## Au2InSn [R3m]
DFT-LDA results
remark: doubtful: it includes the strain energy of another functional's geometry
ΔE relative to Pmmn: 106.9 meV per atom

## LiTlO [C2/m]
r2SCAN meta-GGA results
remark: doubtful: it includes the strain energy of another functional's geometry
ΔE relative to Pmmn: 63.55 meV per atom

## Au3Cu [Imm2]
EAM (force field) results
ΔE relative to Pmmn: 12.60 meV per atom